| compound | space group | method | energy of mixing from In2Ga4P3As3 and In2Al4P3As3 in the P1 structure [meV/atom] |
|---|---|---|---|
| In2Al3GaP3As3 | P1 | PET-OMAD-S+D3(BJ) (machine-learned potential) | 4.172 |